Crystal  Case  Theory  Remark  Result
vacant O site near the boundary between non-crystalline La₂O₃ and non-crystalline SiO₂  0.5 Å into the amorphous La2O3 from interface 1, total charge 0, reaction: the O vacancy + H2 → 2 H on its cations  r2SCAN  one path at one site in one model; only H's modes are counted; not checked against measurements  forward-barrier shift from zero-point motion with hydrogen -0.078 eV; ZPE correction to the forward barrier (D) -0.055 eV; zero-point correction to the reverse barrier with hydrogen -0.051 eV; ΔZPE‡_rev (D) -0.036 eV; change in reaction energy due to zero-point energy, for hydrogen -0.027 eV; zero-point energy contribution to ΔE of reaction, with deuterium -0.019 eV
outward diffusion of F at the Rh(111) surface  1.8 F atoms/nm², from its most stable site 2.15 to 4.3 Å deep to that on the surface  RPBE + harmonic transition-state theory on rescaled rev-vdW-DF2 geometries and vibrations  not checked against measurements; metastable, as a structure with a displaced host atom lies lower; a lower minimum on the inner side makes the barrier from there higher; the saddle leads to a state with a displaced host atom  common logarithm of the first-order rate constant (s⁻¹) at 200 °C -2.2; common logarithm of the first-order rate constant (s⁻¹) at 300 °C 0.4; common logarithm of the first-order rate constant (s⁻¹) at 400 °C 2.3
amorphous SiO2  one CO molecule, at one cell's lowest site, centred 3.34 Å from the nearest atom of the undisturbed glass, closest contact C to O 3.23 Å  r2SCAN on r2SCAN+rVV10 geometries  not checked against measurements; a learned potential made the glass  E(host + dissolved gas) − E(host) − E(free gas) -0.12 eV
gaseous ClCO  name: chloroformyl radical  ωB97M-V//ωB97X-D3(BJ)  -  energy of the relaxed cation relative to the cation at the neutral geometry -1.83 eV; change in anion energy upon optimization from the neutral structure to loosely bound fragments -1.95 eV